DFT results

We ran r2SCAN+rVV10 shifted to the HSE06 gap on C4H8ClCuOS [P21/c, No. 14] and found that its real part of the refractive index at 589 nm with the electric field 24° off the a axis is 1.79, its refractive index nb at 589 nm is 1.81 and its refractive index (589 nm, 37° from c) is 1.81.
We ran r2SCAN on Pd3AuAs8 [R-3, No. 148] and found that its unscreened Drude plasma frequency ħω_p is 3.31 eV, its minimum Drude plasma frequency over polarization directions is 3.21 eV, its ħω of the lowest plasmon is 19.17 eV, its total solar absorptance of an opaque surface is 43 %, its T_vis of a 10 nm film is 14 % and its width of the energy range where the principal components of Re ε differ in sign is 0.00 eV.
We ran r2SCAN+U shifted to the HSE06 gap on Na2Co(PO4)F [Pbcn] and found that its direct optical absorption onset E_onset at 1 μm⁻¹ is 4.96 eV, its calculated optical absorption onset relative to Eg is 0.09 eV, its direct optical absorption onset E_onset at 10 μm⁻¹ is 6.79 eV, its direct absorption coefficient at 589 nm is 0.00 per μm and its η_max of an ideal 0.5 μm thick solar cell (direct transitions only) is 0.0 %.
When Na4Ge2Te5 [P-1, No. 2] is calculated with r2SCAN + SOC, the hole-band spin splitting is 0.00 meV, the valence-band spin-splitting coefficient α is 0.00 eV Å, the conduction-band spin splitting is 0.00 meV and the spin-splitting strength α in the conduction band is 0.00 eV Å.
We ran r2SCAN shifted to the HSE06 gap on Ag5InF8 [C2/m] and found that its zero-frequency electronic refractive index is 1.70, its high-frequency relative permittivity is 2.91, its real refractive index (589 nm) is 1.75, its long-wavelength birefringence is 0.031, its birefringence at 589 nm is 0.041 and its direct optical absorption onset E_onset at 1 μm⁻¹ is 2.74 eV.
When Ca7Tl3N2 [Cmmm] is calculated with r2SCAN, the electronic density of states N(EF) with SO coupling is 0.48 per eV per atom.
We ran r2SCAN on Ag2MgF8 [P21/c, No. 14] and found that its modulus of elasticity in shear is 18.3 GPa, its modulus of elasticity in tension is 46.2 GPa, its Poisson ratio is 0.27, its crystallographic density Dx is 4.45 g/cc, its modulus of hydrostatic compression is 31.4 GPa and its elastic anisotropy index Aᵁ is 2.6.
When Hf3Pt2AuZn3 [P-62m, No. 189] is calculated with r2SCAN, the Hf 5d PDOS at EF (states/eV/Hf atom) is 0.95, the Pt 5d PDOS at EF (states/eV/Pt atom) is 0.18, the Au 5d PDOS at EF (states/eV/Au atom) is 0.080 and the Zn 3d PDOS at EF (states/eV/Zn atom) is 0.010.
We ran r2SCAN+rVV10 on InZr4Te8 [R-3m] and found that its unscreened Drude plasma frequency ħω_p is 2.01 eV, its minimum Drude plasma frequency over polarization directions is 0.84 eV, its ħω of the lowest plasmon is 16.20 eV, its total solar absorptance of an opaque surface is 61 %, its T_vis of a 10 nm film is 52 % and its width of the energy range where the principal components of Re ε differ in sign is 0.00 eV.
We ran r2SCAN+rVV10 on Ca2Bi3 [Immm, No. 71] and found that its optical dielectric constant (real part, 633 nm) is 2.1 and its imaginary part of the dielectric function at 633 nm is 18.
We ran r2SCAN+rVV10 on C38H32As2 [C2, No. 5] and found that its calculated bandgap energy is 3.67 eV.
We ran r2SCAN on CaNi3Ge2 [P63/mmc] and found that its NN Ni–Ge separation is 2.32 Å, its distance between nearest nickel atoms is 2.52 Å and its NN Ca–Ge separation is 3.06 Å.